compound	space group	theory	remark	E_mix (ref. Ti₆CuGa₂ and Ti₆CuAl₂, both P-62m) [meV/atom]
hexagonal Ti₆CuAlGa	P-6, No. 174	DFT-LDA	doubtful: it includes the strain energy of another functional's geometry	-0.139